r²SCAN+SOC run on Al5MoRh4 in P4/mmm finished: magnetization M = 0.08 μB/atom
optB88-vdW run on Sc4ZrAg5 in P4/mmm finished: formation energy from the elements = -0.22 eV/atom
r²SCAN run on ordered PbS0.25Se0.5Te0.25 in R-3m, R3m order with 40% unlike pairs finished: computed VBM–CBM gap = 0.76 eV
HSEsol run on CaTiPb2O6 in P4mm, on the lattice of BaTiPb2O6 finished: computed direct band gap = 2.583 eV
rMS-RPBEl run on CsCl-type PdAl, -0.5% uniaxial strain along [111] finished: computed VBM–CBM gap = 0.00 eV
WC run on PbZn5S5Se in P3m1 finished: volume = 21.6 Å³/atom
HSE06+D3 run on AlSCl in R3m, +1.6% uniaxial strain along [11-20] finished: volume = 24.1 Å³/atom
r²SCAN run on Hf2TiIrO8 in C2/m, -3% biaxial strain in the (001) plane finished: lattice parameter a = 9.121 Å, b = 6.108 Å, lattice constant c = 4.887 Å, density = 8.845 g cm⁻³, avg. NN distance rNN = 1.978 Å, shortest Ir nearest-neighbour distance = 1.971 Å
LDA run on V5RhSi2 in P-4m2 finished: computed VBM–CBM gap = 0.00 eV
DD-r²SCANH+SOC run on delafossite LaCuO2 in R-3m finished: computed VBM–CBM gap = 4.50 eV
PBEsol run on ZrSnO4 in P-42_1m finished: computed VBM–CBM gap = 2.63 eV
optB88-vdW run on TiIr2 in Cmmm finished: formation energy from the elements = -0.81 eV/atom
HSE06 run on Sr3Al3Ge2NbO14 in P321, on the lattice of Sr3Ga3Ge2NbO14 finished: computed VBM–CBM gap = 5.49 eV
LDA run on Nb2AlMo in Fm-3m finished: volume = 16.1 Å³/atom
PET-OMat-S (machine-learned potential) run on hafnium digermanide in I4/mmm finished: ΔE (vs. Cmcm phase) = 235.0 meV/atom
HSE06 run on Mn8Te3Se5 in Cm (remark: not the ground state; doubtful: it includes the strain energy of another functional's geometry) finished: formation energy from the elements = -0.41 eV/atom
OFR2 run on Pd7Ge in Fm-3m finished: volume = 14.6 Å³/atom
PET-OMat-S (machine-learned potential) run on Zn3InAlS6 in R3 finished: Hill-averaged shear modulus GH = 25.02 GPa, Young's modulus E in the Hill approximation = 62.82 GPa, elastic stiffness constant C11 = 73.47 GPa, elastic stiffness constant C12 = 28.60 GPa, elastic stiffness constant C13 = 20.68 GPa, elastic stiffness constant C33 = 99.69 GPa
rev-vdW-DF2 run on ordered In2S0.5Se1.5Te in R3m finished: volume = 26.9 Å³/atom
PBEsol run on V6NiSi in Pm-3 finished: lattice parameter a = 4.632 Å, density = 6.555 g cm⁻³, avg. NN distance rNN = 2.371 Å
r²SCAN+rVV10 run on Zr2TiTaS8 in P-3m1 finished: formation energy from the elements = -1.60 eV/atom
r²SCAN+D3(BJ) run on lithium gallium selenide in Ibam finished: directional harmonic mean hole mass ⟨1/mh*⟩⁻¹ = 0.527 m₀
HSE06+BSE run on silicon tetrafluoride in C2/c, -1% biaxial strain in the (001) plane finished: binding energy of the lowest Q = 0 exciton = 3.268 eV, photon energy of the first optically allowed exciton resonance = 8.120 eV, BSE refractive index at 589 nm = 1.362
PBEsol run on MnMo7 in P4/mmm, +1.6% biaxial strain in the (100) plane, other dimensions held (remark: doubtful) finished: E(ε) − E(0) = 11.99 meV/atom